{"formula": "stannite-type Cu₂GeTe₄Zn", "xc": "r²SCAN+rVV10", "shear modulus [GPa]": 26, "elastic modulus [GPa]": 68}
{"formula": "ordered ZnTe₀.₇₅S₀.₂₅", "sg": "R3m", "xc": "r²SCAN", "mean atomic volume [A^3/atom]": 26}
{"formula": "Ag₂GeMgSe₄", "sg": "I4̄", "xc": "AMSET without the carriers' screening of phonons (r²SCAN's bands fitted to HSE06's, with spin-orbit coupling)", "polar optical phonon (POP) fraction of intrinsic electron scattering at 600 K [%]": 89, "n-type power factor anisotropy at 600 K (AMSET, best-axis peak over worst-axis value at the same doping)": 1.0, "maximum n-type power factor along the best axis at 600 K (AMSET) [μW/(cm K²)]": 4.8, "electron conductivity σn at 600 K (10¹⁹ electrons/cm³, AMSET) [S/cm]": 158, "electron mobility at n = 10¹⁹ cm⁻³ and 600 K (AMSET) [cm²/(V s)]": 99}
{"formula": "MnO₉Sr₃Ti₂", "sg": "P3̄m1", "xc": "r²SCAN+U", "incompressibility [GPa]": 188}
{"formula": "BaCaSn", "sg": "Pnma", "case": "temperature: 600, carriers: holes, doping: 19", "xc": "AMSET, without screening, in r²SCAN with spin-orbit coupling", "hole mobility at 600 K (AMSET) [cm²/(V s)]": 6, "thermoelectric power from AMSET for 10¹⁹ holes/cm³ at 600 K [μV K⁻¹]": 441, "(S²σ)_max for hole doping (AMSET, T = 600 K) [μW/(cm K²)]": 5.8}
{"formula": "ordered CdSe₀.₈S₀.₂", "sg": "R3m", "case": "temperature: 300", "xc": "r²SCAN", "r2SCAN BTE lattice thermal conductivity along c at 300 K [W m⁻¹ K⁻¹]": 6.82}
{"formula": "Al4SiO8", "sg": "P-1", "case": "element: O, site: O13", "xc": "BSE on r²SCAN", "BSE core-exciton binding energy of the first O K-edge peak [eV]": -0.1, "O K-edge linear dichroism [Mb]": 1.66}
{"formula": "monoclinic Gd₂O₁₂W₃", "xc": "HSE06", "calculated smallest direct band-gap energy Eg,dir [eV]": 5.29, "calculated Eg (with SOC) [eV]": 5.21}
{"formula": "RuAsTe", "sg": "P21/c", "xc": "ensemble Monte Carlo (on r²SCAN's valleys corrected by HSE06)", "(v_peak − vd(2E_peak))/v_peak for electrons [%]": 13, "maximum electron drift velocity [10⁷ cm/s]": 0.62, "field strength at which the electron drift velocity rises to 90% of its maximum [kV/cm]": 46, "electron drift mobility in the field direction from Monte Carlo simulation [cm²/(V s)]": 190, "average energy per electron in an electric field of 100 kV/cm [eV]": 0.136, "average electron velocity over the first 50 nm at 100 kV/cm [10⁷ cm/s]": 0.67}
{"formula": "In₄Mg₂Zr", "sg": "I4/mmm", "xc": "r²SCAN", "ρ [g cm⁻³]": 6.21, "formation energy with respect to competing phases [meV atom⁻¹]": 89, "atomisation energy per atom [eV per atom]": 2.85, "density of states at the Fermi energy [per eV per atom]": 0.52}
{"formula": "N₃SrW", "sg": "P2₁/c", "xc": "r²SCAN+rVV10", "mean atomic volume [A^3/atom]": 15}
{"formula": "CdHgMg₂S₄", "sg": "I4̄2m", "case": "temperature: 300, mass of: S, mass: 79.0", "xc": "Boltzmann equation in r²SCAN+rVV10, with S's mass set to 79", "Tr(κph)/3 at T = 300 K from the phonon Boltzmann equation at the r2SCAN level, with one atomic species assigned a different mass [W m⁻¹ K⁻¹]": 2.46, "largest eigenvalue of κ_lat (r2SCAN, phonon BTE, T = 300 K, one element's mass altered) [W m⁻¹ K⁻¹]": 2.89, "lattice thermal conductivity along the least conductive direction at 300 K (BTE, r2SCAN, one element's atomic mass modified) [W m⁻¹ K⁻¹]": 1.60, "κL,max/κL,min at 300 K (r²SCAN, BTE, mass of one element modified)": 1.81, "direction-averaged κL at 300 K without isotope scattering (r2SCAN phonon BTE, modified atomic mass for one element) [W m⁻¹ K⁻¹]": 2.49, "r²SCAN BTE mode-averaged phonon linewidth normalized by frequency at 300 K with mass substitution on one element [%]": 2.10}
{"formula": "FeMg₃₀O₃₂V", "sg": "P4/mmm", "xc": "r²SCAN+U", "r2SCAN+U BTE phonon MFP at 50% thermal conductivity accumulation at 300 K [nm]": 171.5, "r2SCAN+U BTE 4ph share of heat-carrying phonon scattering at T = 300 K [%]": 3.6}
{"formula": "Ca2Au7Al3", "sg": "P-6m2", "case": "(11-23) surface", "xc": "r²SCAN", "E_surf [J m⁻²]": 0.8}
{"formula": "As₄Cd₂SiSn", "sg": "I4̄", "xc": "G0W0 with spin-orbit coupling", "calculated E_gap [eV]": 0.8}
{"formula": "LaNbO₆Sr₂(112̄) slab", "sg": "P2₁/c", "xc": "r²SCAN", "valence band maximum below the vacuum level [eV]": 5.5}